Q: What does r2SCAN on HSE06 geometries give for the fluorine–iron complex (F(N)–Fe(Ga)) in wurtzite gallium(III) nitride in P63mc (charge +2, spin 5/2, about Cs symmetry, nucleus: F with 1 Fe at 2.10 Å and 3 Ga at 2.21 to 2.31 Å, part of the defect, 2.1 Å from the atom with the most spin)?
A: The spin density integrated over the atom's Voronoi cell is 0.072 electrons.

Q: What does PBEsol on r2SCAN geometries give for iridium incorporated on the zirconium sublattice in zirconium mononitride in Fm-3m (remark: not checked against measurements)?
A: The defect formation energy of dissolved Ir, chemical potentials fixed by bulk Ir and bulk Zr is 6.00 eV.

Q: What does DFT (r2SCAN) give for interstitial Ar at the perfect screw dislocation in elemental silicon in Fd-3m (Burgers vector 1/2⟨110⟩, line along ⟨110⟩, core structure: glide set, reconstructed with a double period, one defect per 15.4 Å of line)?
A: The shortest bond length of Ar at the dislocation core in the 0 charge state is 2.95 Å, the Löwdin charge on Ar at the dislocation core in charge state 0 is 0.12 e, the distance r from the core center, most stable site, charge state 0 is 3.3 Å and the excess Voronoi volume of its most stable site in the clean dislocation core, for charge state 0 is 2.0 %.

Task: estimate the r2SCAN + T-matrix and Boltzmann transport result for vanadium incorporated on the carbon sublattice in 3C-carborundum (charge state +1, 2 unpaired electrons, off-site V resembling a vacancy-interstitial pair, free-carrier scattering neglected) (remark: this method missed its lab check on dopants that give free carriers; the defect's scattering is probably a little low; leaves out scattering by the defect's spin or reorientation; may not be converged in the phonon mesh).
Answer: defect concentration n_d that lowers κ_L by 10% at 300 K 1.6e+18 cm^-3 and defect concentration n_d that lowers κ_L by 50% at 300 K 3.1e+19 cm^-3

Q: What does ωB97X-D3(BJ) give for an intermediate complex in the ligand exchange Ti(CH3)Cl3 + AlI3 → Ti(CH3)Cl2I + AlClI2 in the gas phase (singlet state, old and new bonds both present)?
A: The r(Ti–Cl) of the scissile bond is 2.52 Å, the Mayer bond order of the Ti–Cl bond broken in the reaction is 0.54, the r(Al–I) of the scissile bond is 2.58 Å, the Mayer bond order of the Al–I bond broken in the reaction is 0.72, the distance between the Ti and I atoms that become bonded in the reaction is 2.75 Å and the MBO of the Ti–I bond that forms in the reaction is 0.72.

Task: estimate the r2SCAN molecular dynamics result for one impact of a neutral 25 eV Xe atom on fluorinated (-111)-oriented surface of monoclinic-phase HfO2 with fluorine at 18.3 atoms per square nanometre (normal incidence, impact parameter 1.14 Å to F (1.0 Å above the top) and 1.30 Å to Hf (0.5 Å below the top), slab at 0 K) (remark: one trajectory, not a mean).
Answer: largest depth attained by Xe along the inward normal from the uppermost host atom (negative above it) -0.68 Å, closest-approach distance r_min of the projectile to any fluorine atom 2.11 Å, closest-approach distance r_min of the projectile to any hafnium atom 2.18 Å and closest-approach distance r_min of the projectile to any oxygen atom 2.44 Å

Task: estimate the LAK on r2SCAN geometries result for an O atom (bonded to 3 In at 2.07 to 2.12 Å) in amorphous indium gallium zinc oxide with an atomic ratio of In:Ga:Zn = 1:2:1 (pristine structure from quench run 6) (remark: such values missed their lab check; a learned potential made the glass).
Answer: ¹⁷O QCC (C_Q) 4.44 MHz

Q: What does r2SCAN+rVV10 give for a free-standing (-101) slab of monoclinic (P21/c) ZrO2 with 8 cation layers (35 Å² surface cell, 4 H2O added to each of the top and bottom faces) (remark: the same calculation in HSE06 missed its lab check; some molecules are loosely bound and turn easily; sensitive to the arrangement of H; the k-mesh can miss a band edge)?
A: The E_vac − E_VBM(bulk) averaged over both surfaces is 7.00 eV.

Task: estimate the LC-ωPBE-D3(BJ)/SMD//B3LYP-D4 result for the aqueous oxidation of the Si-Ge bond of SiH2(GeH3)-GeH3 (a cluster model of SiGe) by HO2⁻ (1 further explicit water, etchant at 1 mol/L, multistep oxidation) (remark: this method missed its lab check; the change with temperature is unreliable; with so few waters the barrier may be far off; ωB97M-V's barriers for Ge and SiGe are far above those from measured etch rates).
Answer: log10(k_Eyring/s⁻¹) per bond at 80 °C with 1 mol/L etchant 2.3

Q: What does HSE06 (relaxed in HSE06) give for amorphous indium zinc oxide (5:1 In:Zn) with one O replaced by N (at an O site with original In–O bond lengths of 2.05, 2.09 and 2.09 Å, E_F at the CBM, referenced to ½N2 and ½O2) (remark: a learned potential made the glass; not checked against measurements, and a related check on crystals missed; one site in one model; may include the glass's own relaxation)?
A: The formation energy at charge 0 is 4.59 eV.

Task: estimate the rev-vdW-DF2 result for an ordered monolayer of the alcohol C10H5F17O (R-OH → RO* + ½ H2, R = 1H,1H,2H,2H-perfluorodecyl) on clean Ru(0001) single-crystal surface (2.65 molecules per square nanometre, with 1 in the computational cell) (remark: this kind of calculation missed its lab check; such tilts were far too large).
Answer: chain tilt with respect to the substrate normal 50 °

Task: estimate the HISS result for N on O's site near the interface of amorphous SiO2 on amorphous InGaZnO4 (6.5 Å into the amorphous InGaZnO4 from interface 1) (remark: one site in one model; includes a wider rearrangement of the stack; a lower state of another sort isn't counted; an unsure charge correction; the same calculation in HSE06 missed its lab check).
Answer: (+5/+4) charge transition level above the a-InGaZnO4 VBM 1.77 eV

Task: estimate the r2SCAN on HSE06 geometries result for the fluorine–lithium complex (F(O)–Li(Ga)) in β-gallia in C2/m (charge state 0, S = 1/2, at the Ga site coordinated by 4 O (mean bond length 1.84 Å) and the O site coordinated by 3 Ga (mean bond length 1.91 Å), approximately C1 symmetry).
Answer: net unpaired spin on all fluorine atoms combined 0.00 electrons, net unpaired spin on all gallium atoms combined -0.02 electrons, net unpaired spin on all lithium atoms combined 0.00 electrons and net unpaired spin on all oxygen atoms combined 1.03 electrons

Q: What does LAK on r2SCAN+rVV10 geometries give for 2H-WSe2 (P63/mmc) with a substitutional Hf_W density of 6.7×10²⁰ cm⁻³ (4.17% of the W sublattice) (bulk layered material, ordered neutral dopants, lattice constants fixed at pristine r2SCAN+rVV10 values, SOC neglected) (remark: the same calculation in HSE06 missed its lab check; the sampled k-points may miss some valleys)?
A: The hole optical effective mass (undoped host, same hole concentration, jellium background) is 0.842 m₀ and the unscreened plasma frequency ħω_p (undoped host, same hole density, compensating jellium) is 1.48 eV.

Task: estimate the hybrid DFT (HSE06) result for Ga-on-As substitution close to the Al2O3/In0.5Ga0.5As(110) heterointerface (5.1 Å into the In0.5Ga0.5As from interface 1, the upper (110) face of In0.5Ga0.5As against Al2O3, at a site bonded to 2 Ga + 2 In, Fermi level at the VBM of In0.5Ga0.5As, against α-Ga and grey As) (remark: one site in one model; a hybrid's energy for a metal is a doubtful reference; not checked against measurements).
Answer: formation energy of the defect with charge q = +2 2.73 eV, formation energy of the defect with charge q = +1 2.46 eV, formation energy of the defect with charge q = 0 2.36 eV, formation energy of the defect with charge q = -1 2.66 eV and formation energy of the defect with charge q = -2 3.24 eV

Task: estimate the PBEsol on rescaled r2SCAN geometries result for a free-standing 0.5 nm thick (0001) film of Cu-Al compound Cu2Al3 in P-3m1 ([11-20] transport at 300 K, 5 atomic layers, two Al-terminated surfaces with an as-cut outer Al–Cu interlayer distance of 0.95 Å) (remark: not checked against measurements).
Answer: ballistic conductance normalised to width 7.25 G₀/nm, ballistic conductance per unit area 1.13 ×10¹⁵ S/m², ballistic conductance per unit area normalised by its bulk value 1.94 and electrical conductivity normalized to the bulk value for the same constant relaxation time 1.96

Task: estimate the rev-vdW-DF2 on r2SCAN+rVV10 geometries result for the reaction Al-O + H2 → Al-H + H-O of one molecule with one Al-O bond in glassy Al2SiO5 (attack at Al 4-fold coordinated by O, leaving O 2-fold coordinated by Al with a 126° bond angle, one 1.7 Å bond chosen for low TS and product energies) (remark: not checked against measurements; a learned potential made the glass; the search is unsure in glasses with a metal).
Answer: energy of the molecular precursor state relative to the gas-phase molecule plus the empty glass 0.03 eV

Q: What does DFT (r2SCAN) give for an O atom (of a hydroxyl; neighbours Ga at 1.95 Å (which has 5 O), In at 2.12 Å (6 O); H at 0.982 Å; 0.98 Å from the defect) at interstitial H (charge +1; as a hydroxyl; nearest metals Ga at 2.3 Å, Ga at 2.6 Å, In at 2.8 Å, Zn at 2.9 Å and In at 3.0 Å) in amorphous phase of InGaZnO4 (3 K/ps quench) (remark: such values missed their lab check; a learned potential made the glass; includes a lasting rearrangement of the glass; the sign means little, as η is near 1)?
A: The ¹⁷O QCC (C_Q) is 5.59 MHz and the quadrupolar asymmetry is 0.97.

Q: What does ωB97M-V/C-PCM//B3LYP-D4 give for Ga–N bond cleavage in Ga(OH)2(H2O)-NH2 (a cluster model of GaN) by HF in aqueous solution (microsolvated by 3 extra waters, 1 mol/L etchant, metal binds the entering ligand first) (remark: this method missed its lab check; includes the metal's uptake of water; the metal may hold too few waters)?
A: The free energy of the pre-reaction complex with respect to the isolated reactants at 25 °C is -0.7 kJ mol⁻¹.

Q: What does PBE0-D4//rev-vdW-DF2 give for solid W(C5H5)(allyl)(CO)2 (molecular crystal, space group P21/c, 8 formula units per primitive cell, hypothetical packing copied from the Cr analogue, an ordered model of a disordered crystal) (remark: the same calculation in rev-vdW-DF2 missed its lab check on differences between like compounds)?
A: The electronic sublimation energy (no vibrational corrections) is 93.1 kJ mol⁻¹, the heat of sublimation at 298 K (approximated as static energy − 2RT) is 88.2 kJ mol⁻¹ and the D4 dispersion correction to the static sublimation energy is 88.3 kJ mol⁻¹.

Task: estimate the DFT (r2SCAN) result for an O atom (bonded to 2 In and 2 Ga; 3.95 Å from the defect) at an O vacancy (charge 0; the missing O was bonded to 2 In and 2 Ga; nearest metals In at 1.8 Å, Ga at 2.1 Å, Ga at 2.1 Å, In at 2.6 Å and Ga at 3.3 Å) in amorphous In-Ga mixed oxide with a molar In-to-Ga ratio of 1:2 (remark: such values missed their lab check; a learned potential made the glass).
Answer: ¹⁷O QCC (C_Q) -1.65 MHz and quadrupolar asymmetry 0.32

Q: What does DFT (r2SCAN) give for an O atom (bonded to 4 Zn; 2.55 Å from the defect) at an O vacancy with one H 2.3 Å away (charge -1; as H on metal; the missing O was bonded to 1 In and 3 Zn; the metals nearest to the vacant site are In at 1.5 Å, Zn at 1.7 Å, Zn at 1.9 Å, Zn at 2.4 Å and Zn at 3.4 Å) in amorphous In-Zn mixed oxide with a molar In-to-Zn ratio of 1:1 (remark: not checked against measurements; a learned potential made the glass; it may ionize in a larger cell; metals trap two of the electrons, and in HSE06 such forms are almost never as stable as charge +1; without the cell's charged background, about 0.2 eV higher per unit of positive charge; with the core hole its sign may differ)?
A: The initial-state contribution to the O 1s binding energy shift from the average over O atoms in the defect-free film is 0.14 eV and the O 1s BE shift (initial state only, same atom, defective minus pristine) is -0.18 eV.

Q: What does DFT (r2SCAN) give for diffusion of interstitial molybdenum in zircon-type ZrSiO4 (path: the lowest for long-range travel along one line, charge +2) (remark: the supercell may bias an open shell's anisotropy; not checked against measurements)?
A: The minimum eigenvalue of ΔP_ij = P_ij(saddle) − ⟨P_ij(ground state)⟩, averaged over orientations, P being the elastic dipole tensor (positive for expansion) is -3.7 eV, the middle principal value of the elastic dipole difference between the transition state and the orientational average of the ground state, positive for expansion is 3.2 eV and the largest eigenvalue of ΔP_ij = P_ij(saddle) − ⟨P_ij(ground state)⟩ averaged over orientations (positive for lattice expansion) is 9.5 eV.

Task: estimate the DFT (r2SCAN) result for antipolar orthorhombic (Pbca) ZrO2 with N on 3.12% of the anion sites and Cl on 3.12% of the anion sites (relaxed lattice, Zr32O60N2Cl2 simulation cell) (remark: not checked against measurements).
Answer: energy difference from the polar Pca2_1 phase, E − E(Pca2_1) -10.3 meV per formula unit